Calculated properties

the reaction Ru(EtCp)(dmpd)* → Ru(dmpd)* + (EtCp)* on Ru(0001) precovered with 5.0 O per nm², 1.59 nm² cell, dmpd: 2,4-dimethylpentadienyl / optB88-vdW//rev-vdW-DF2 (remark: the same calculation in rev-vdW-DF2 missed its lab check on clean surfaces' barriers; the saddle is mainly another motion than the bond's breaking; the clean surface's value is doubtful) / energy of the transition state less that on the clean surface, both relative to the gas: 0.71 eV